Simulation summary

crystal  space group  system  functional  remark  result
low quartz (silicon(IV) oxide)  -  Zr substitutional on Si paired with an O-site vacancy, charge +2  r2SCAN meta-GGA  -  net atomic charge from Bader analysis for one O atom 4.7 Å from the center of the defect -1.65 e; net atomic charge from Bader analysis for one O atom 4.9 Å from the center of the defect -1.62 e; net atomic charge from Bader analysis for one O atom 5.0 Å from the center of the defect -1.61 e; Si Bader charge averaged over 2 atoms located 5.8 Å from the center of the defect 3.21 e; net atomic charge from Bader analysis for one O atom 7.2 Å from the center of the defect -1.61 e
HfZrO4  Pc  N on O's site, polar orthorhombic phase, Hf and Zr in alternate (001) planes, charge -1, on the O site with 2 Hf at 2.12 to 2.24 Å and 2 Zr at 2.15 to 2.26 Å  r2SCAN meta-GGA  -  net atomic charge from Bader analysis for one O atom 4.2 Å from the center of the defect -1.33 e; net atomic charge from Bader analysis for one O atom 4.3 Å from the center of the defect -1.33 e
hydroxylated monoclinic HfO$_2$($\bar{1}$11) surface (2.3 terminal OH/nm², 2.3 bridging OH/nm²)  -  surface O atom (bonded to Hf, and to Ti of the adsorbate; accepting an H bond from O; 0.1 Å above the adsorbate-free surface's top heavy atom) beside the adsorbed product of the step O-H* + TiCl4 → O-TiCl3* + HCl, coverage 0.76 per nm²  r2SCAN on r2SCAN+rVV10 geometries  the product may have lower forms  initial-state Bader charge of O (no core hole) -1.09 e; O Bader charge (core-hole state, incl. hole charge) -0.70 e
bare AlN(10-10)  -  O atom (bonded to H and O, and to Al of the surface) of intact adsorbed H2O2, coverage 1.08 per nm²  r2SCAN on r2SCAN+rVV10 geometries  at best metastable, as a reacted form is lower; less sure, as electrons probably drifted into a level that the hole pulls down  O Bader charge (core-hole state, incl. hole charge) -0.61 e; ΔN$_{Bader}$ of the adsorbate (core-hole state minus ground state, overestimates charge transfer) 0.46
clean Rh(111)  -  O atom (bonded to S) of intact adsorbed SO2, coverage 1.01 per nm²  r2SCAN on r2SCAN+rVV10 geometries  -  initial-state Bader charge of O (no core hole) -1.20 e; O Bader charge (core-hole state, incl. hole charge) -0.77 e; ΔN$_{Bader}$ of the adsorbate (core-hole state minus ground state, overestimates charge transfer) 0.82
clean Cu(111)  -  O atom (in C5CrO5; bonded to C; one of 5 alike) of reacted Cr(CO)6 (split into C5CrO5 (on Cu) and CO (on Cu)), coverage 1.14 per nm²  r2SCAN on r2SCAN+rVV10 geometries  other products may be lower  initial-state Bader charge of O (no core hole) -1.16 e; O Bader charge (core-hole state, incl. hole charge) -0.74 e; ΔN$_{Bader}$ of the adsorbate (core-hole state minus ground state, overestimates charge transfer) 0.78; highest minus lowest initial-state O 1s core-level shift (CLS) among like atoms 0.07 eV
c-diindium trioxide  -  C substitutional on O paired with the H interstitial, charge +1  r2SCAN meta-GGA  -  net atomic charge from Bader analysis for one O atom 3.1 Å from the center of the defect -1.28 e; O Bader charge averaged over 2 atoms located 3.3 Å from the center of the defect -1.28 e; O Bader charge averaged over 2 atoms located 3.4 Å from the center of the defect -1.27 e; net atomic charge from Bader analysis for one In atom 3.4 Å from the center of the defect 1.94 e; net atomic charge from Bader analysis for one O atom 4.0 Å from the center of the defect -1.27 e; net atomic charge from Bader analysis for one In atom 4.5 Å from the center of the defect 1.90 e
gaseous tricarbonyl(2,3-dimethylbutadiene)ruthenium (Ru(dmbd)(CO)3)  -  O atom (bonded to C; one of 3 alike), isolated molecule  r2SCAN on r2SCAN+rVV10 geometries  -  initial-state Bader charge of O (no core hole) -1.16 e; O Bader charge (core-hole state, incl. hole charge) -0.68 e